DFT results

According to PBEsol, a Zr_Sc center (6-fold site) in rhombohedral Sc7Cl12 (#148) (1 out of 14) has a ΔE_sub of 1.20 eV.